At the LDA level, PtCu4 (R-3m) shows a lowest zone-center optical phonon frequency (negative if imaginary) of 57.59 cm-1.

At the PBE+D3(BJ) level, CaCdBr4 (P2/m) shows a mean atomic volume of 30.4 Å³/atom.

At the PET-OMAD-S+D3(BJ) (machine-learned potential) level, BiSbSeTe2 (C2/m) shows a formation energy from the elements of -0.24 eV per atom.

According to LDA, a (10-10) surface slab of Hf (around 11 angstroms thick, outermost hafnium swapped out for zirconium) has an electronic DOS in a window of about ±0.2 eV centered on the Fermi energy of 1.357 states/eV per atom.

According to RPBE, the (100) face of ZrCuSiAs (P4/nmm) (thickness t = 5.5 Å) has a work function φ of 4.45 eV.

At the optB88-vdW level, the (110) surface of PtAgCuZn (Pmm2) (8.9 Å film) (remark: doubtful: it includes the strain energy of another functional's geometry) shows a surface formation energy of 1.14 J m-2.

At the PBEsol level, CdZn2O3 (R3) (remark: doubtful: the gap is so narrow that the bands may be inverted) shows a conduction-band effective mass of 0.07 m₀.

According to PBE+D3(BJ), an ultrathin sheet of 2H-PbI2 (2L) has a lowest zone-center optical phonon frequency (negative if imaginary) of 10.87 cm-1.